First-principles data

r2SCAN meta-GGA run on β-Si3N4, interstitial P atom (remark: the spin is unsure; a lower state may be missing) finished: P site-projected magnetic moment inside the PAW augmentation sphere, defect charge +1 = 0.74 μ_B, P site-projected magnetic moment inside the PAW augmentation sphere, defect charge 0 = 0.37 μ_B